First-principles data

According to HSE06 on r2SCAN geometries, an O atom (bonded to 1 In and 3 Zn; 3.74 Å from the defect) at an O vacancy holding one H (charge -1; as H on metal; the missing O was bonded to 1 In and 3 Zn; nearest metals Zn at 1.7 Å, Zn at 1.9 Å, Zn at 2.6 Å, In at 3.1 Å and Ga at 3.3 Å) in InGaZnO4 with an amorphous structure (remark: such values missed their lab check; a learned potential made the glass; metals trap two of the electrons, and in HSE06 such forms are almost never as stable as charge +1) has a C_Q (e²qQ/h) of ¹⁷O of -2.44 MHz.